DFT results

SevenNet-l3i5+D3(BJ) (machine-learned potential) run on MgB2F8 (space group C2/m) (remark: without LO-TO splitting) finished: highest zone-center phonon frequency = 1212 cm-1